r²SCAN run on amorphous ternary oxide containing gallium and zinc in a mole ratio of 1 to 1, O atom (bonded to 1 Ga and 3 Zn; 3.93 Å from the defect) at interstitial H (charge -1; as a hydroxyl; nearest metals Ga at 2.4 Å, Ga at 2.5 Å, Zn at 2.5 Å, Ga at 2.7 Å and Ga at 2.9 Å) (remark: such values missed their lab check; a learned potential made the glass; metals trap two of the electrons, and in HSE06 such forms are almost never as stable as charge +1; includes a lasting rearrangement of the glass; the sign means little, as η is near 1) finished: quadrupole coupling C_Q of ¹⁷O = 3.38 MHz, field-gradient asymmetry η = 0.99
HSE06 on r2SCAN geometries run on amorphous In-Ga-Zn-O (In:Ga:Zn = 3:2:1), O atom (bonded to 1 In and 2 Ga; 3.28 Å from the defect) at interstitial H (charge +1; as a hydroxyl; nearest metals Zn at 2.4 Å, Ga at 2.5 Å, In at 2.6 Å, In at 2.9 Å and Ga at 3.0 Å) (remark: such values missed their lab check; a learned potential made the glass) finished: quadrupole coupling C_Q of ¹⁷O = 5.54 MHz